DFT results

compound  system  theory  remark  Bader charge on the attacked As atom [e]  QTAIM charge of the leaving As atom [e]  q_Bader(F of the molecule) [e]  Bader charge of the transferred hydrogen [e]
amorphous As2Se3  reaction As-As + HF → As-F + H-As of one molecule with one As-As bond, at one 2.55 Å bond picked for a low transition state, with the attacked As bonded to 2 Se and 1 As, and the leaving As to 2 Se and 1 As at angles of 101° and 103° to the bond, in the product  r2SCAN+rVV10  a learned potential made the glass  0.99  0.63  -0.71  -0.21